DFT results

We ran DFT (r2SCAN) on rhombohedral NaAg2InCl6 (R3, #146) (-4.5% biaxial (0001) strain at constant perpendicular cell length) and found that its static dielectric constant is 7.0.
When tetragonal Sr2SSe (P4/mmm, #123) is calculated with DFT (r2SCAN), the static dielectric constant is 10.9.
We ran DFT (r2SCAN) on tetragonal Zn2SnGeN4 (I-4, #82) (remark: doubtful) and found that its static dielectric constant is 11.3.
When rhombohedral LiScPb2O6 (R3, #146) (+1.6% axial strain in the [11-20] direction) is calculated with DFT (PBEsol) (remark: doubtful), the static dielectric constant is 19.1.
When rhombohedral InAl4P4As (R3m, #160) (-1% axial strain in the [1-100] direction) is calculated with DFT (PBEsol), the static dielectric constant is 11.2.
We ran DFT (PBEsol) on orthorhombic Ag2CdSiS2Se2 (Fmm2, #42) (remark: doubtful) and found that its static dielectric constant is 11.1.
We ran DFT (PBEsol) on tetragonal K2SrSnTe4 (I-42m, #121) (+0.75% axial strain in the [100] direction) (remark: doubtful) and found that its static dielectric constant is 11.8.
We ran DFT (PBEsol) on monoclinic YO2 (C2/m, #12) and found that its static dielectric constant is 11.9.
When trigonal Ti2SnO6 (P-31m, #162) is calculated with DFT (PBEsol), the static dielectric constant is 49.3.
We ran DFT (PBEsol) on SrIn2SnO6 (R-3) and found that its static dielectric constant is 9.8.
We ran DFT (PBEsol) on HfTeF2 (R3m) and found that its static dielectric constant is 17.7.
We ran DFT (r2SCAN) on triclinic YSc3S8 (P1, #1) and found that its static dielectric constant is 13.4.
When lithium niobate-type MgTiO3 (+2% axial strain in the [11-20] direction) is calculated with DFT (PBEsol), the static dielectric constant is 24.4. In the lab, unstrained MgTiO3 (R-3) shows a static permittivity of 17.
When orthorhombic Ga2STe2 (Imm2, #44) (P = 4 GPa) is calculated with DFT (r2SCAN), the static dielectric constant is 11.8.
We ran DFT (PBEsol) on tetragonal NaHS (I4/m, #87) (-2.4% biaxial strain parallel to (001)) and found that its static dielectric constant is 9.9.
When RbCu2AgTeSe (Cm) is calculated with DFT (PBEsol), the static dielectric constant is 8.2.